First-principles data

Formula  Case  Method  Remark  Ni 2p3/2 chemical shift referenced to the substrate's own Ni 2p3/2 line [eV]
clean NiSi(010) (Pnma setting, b the shortest axis)  surface Ni atom (bonded to 4 Si, and to C and Al of the adsorbate; 0.4 Å above the adsorbate-free surface's top heavy atom) beside intact adsorbed AlEt3, coverage 0.89 per nm²  PBEsol ΔSCF on r2SCAN+rVV10 geometries  its lab check passed, but had no case like this; the thin slab distorts; the surface is metastable, as it has a lower form; at best metastable, as a reacted form is lower  -0.50